Computed values

| Crystal | Theory | Remark | Result |
|---|---|---|---|
| single Co adatom on Co(0001) with 1/4 ML of adsorbed N | transition-state theory on RPBE | not checked against measurements; the added element's arrangement is assumed; the prefactor is assumed, and may be tenfold off | hop frequency per pathway in the easiest direction at 25 °C 37 s⁻¹; hop frequency per pathway in the easiest direction at 100 °C 8400 s⁻¹; hop frequency per pathway in the easiest direction at 250 °C 4.4e+06 s⁻¹; hop frequency per pathway in the easiest direction at 400 °C 1.5e+08 s⁻¹ |
| V on graphene (one adsorbed atom) | transition-state theory on r2SCAN+rVV10 | this method missed its lab check on barriers | hop frequency per pathway in the easiest direction at 25 °C 2.7e+09 s⁻¹; hop frequency per pathway in the easiest direction at 100 °C 9.9e+09 s⁻¹; hop frequency per pathway in the easiest direction at 250 °C 4.3e+10 s⁻¹ |